Q: What does revPBE give for cubic rubidium lead triiodide [Pm-3m]?
A: The lowest optical phonon at the zone centre (negative if imaginary) is -26.66 cm⁻¹.